Calculated properties

adlayer of atomic F on Al/Cu-terminated θ-CuAl2(101), 1.41 nm² cell; optB88-vdW//rev-vdW-DF2 (remark: not checked against measurements; the surface itself rearranges; at best metastable in rev-vdW-DF2; may be far too high, as forms that rebuild the surface were set aside); average formation energy per adsorbate at a coverage of 12.8 nm⁻², relative to gas-phase F2 -4.36 eV